{"compound": "amorphous HfO2 bearing 6.7 OH groups per square nanometer", "system": "C atom (in C4H10AlO; bonded to 3 H and C; one of 2 alike) of the adsorbed product of the step O-H* + AlMe2(OiPr) → O-AlMe(OiPr)* + CH4, coverage 0.84 × 10¹⁴ cm⁻²", "method": "PBEsol ΔSCF on r2SCAN+rVV10 geometries", "remark": "not checked against measurements; one small patch, and a learned potential made the glass; the product may have lower forms", "C 1s core-level shift (CLS) referenced to the C atom with 3 H and one C as neighbors in an isolated AlMe2(OiPr) molecule [eV]": -0.68}
{"compound": "α-cristobalite SiO2(101) slab with single (Q3) silanols at a coverage of 4.9 nm⁻²", "system": "C atom (in C6H20N4Ta; bonded to 3 H and N; one of 6 alike) of the adsorbed product of the step O-Ta(NMe2)4* + NH3 → O-Ta(NH2)(NMe2)3* + HNMe2 (earlier: Ta(NMe2)5 binds at O-H and loses NMe2 as HNMe2), coverage 0.61 × 10¹⁴ cm⁻²", "method": "HSE06 ΔSCF on r2SCAN+rVV10 geometries", "remark": "not checked against measurements; the product may have lower forms", "core-level C 1s binding-energy shift relative to C bonded to 3 H and N in gaseous Ta(NMe2)5 [eV]": 0.74}